Calculated properties

rev-vdW-DF2 run on clean Si(111)-2×2 with adatoms, band of the Si-Si stretch of SiH3 bonded to Si (mixed with the motion of the slab's own bonds; one mode per cell) at the reacting site after the step SiH4(g) → SiH3* + H* (at an adatom and the nearest rest atom (bare Si and bare Si)), 1.5 nm² cell (remark: not checked against measurements; the product may have lower forms) finished: IR intensity per cell from the dynamic dipole normal to the surface = 0.1 km/mol
PBEsol run on α-cristobalite SiO2(101) with 4.9 NH2 per nm², band of the scissor of NH2 bonded to Si (3 modes per cell) at the reacting site before the step N-H* + Hf(NEtMe)4 → N-Hf(NEtMe)3* + HNEtMe, 1.6 nm² cell (remark: not checked against measurements; one of several forms of this termination) finished: IR intensity per cell from the dynamic dipole normal to the surface = 69 km/mol
r²SCAN+rVV10 run on β-Si3N4(0001) with 6.0 NH2/nm² and 6.0 NH/nm², band of the C-H stretch of CH3 bonded to N (the 2nd highest in wavenumber of 4 such; one mode per cell) at the reacting site after the step N-H* + Hf(NEtMe)4 → N-Hf(NEtMe)3* + HNEtMe, cell area 1.5 nm² (remark: not checked against measurements; the product may have lower forms) finished: IR intensity per cell from the dynamic dipole normal to the surface = 2.1 km/mol